DFT results

Calculations on indium replacing tin in SnWO₅ [C2] (1 in 4) with DD-PBE0 yield a calculated gap between filled and empty levels of 2.089 eV, a net spin moment of the cell of 1 μB and a largest spin moment on one atom of 0.743 μB. Calculations on carbon replacing nitrogen (site 1 of 4) in Y₃Sc₅N₈ [C2/m] (1 in 16) with BEEF-vdW yield a calculated gap between filled and empty levels of 0.000 eV. With HSE06, we obtain for TaPd₁₁Sn₄ [Amm2] (close pair) a calculated gap between filled and empty levels of 0.000 eV. Calculations on antimony replacing tellurium in MgHg₃Te₄ [I4̄2m] (1 in 16) with LDA yield a calculated gap between filled and empty levels of 0.000 eV. With r2SCAN, we obtain for In₅PAs₂Sb₂ [Imm2] a calculated gap between filled and empty levels of 0.000 eV. Calculations on Sc4RuZn [P4/mmm] with r2SCAN yield a calculated gap between filled and empty levels of 0.000 eV. With PBEsol, we obtain for bismuth replacing antimony in zinc-blende InSb [F4̄3m] (1 in 16) a calculated gap between filled and empty levels of 0.000 eV. Calculations on Cu₂HgSnTe₄ [I4̄2m] with r2SCAN+SOC yield a calculated gap between filled and empty levels of 0.000 eV. With HSE06, we obtain for In₅Ga₃Sb₈ [P1] a calculated gap between filled and empty levels of 0.164 eV. Calculations on In substituting for Sn (7-fold site) in Ru3Sn7 [Im-3m] (1 in 28) with HSE06 yield a calculated gap between filled and empty levels of 0.000 eV. With HSE06, we obtain for Sn₇SiGe₈ [P1] a calculated gap between filled and empty levels of 0.038 eV. With HSE06, we obtain for a neutral In-on-P antisite (site 2 of 5) in In5AlP5Sb [P3m1] (48-atom cell) (remark: doubtful: the moment doesn't fit the electron count, so bands are partly filled on this k-mesh) a calculated gap between filled and empty levels of 0.000 eV, a net spin moment of the cell of 1.5 μB and a largest spin moment on one atom of 0.244 μB.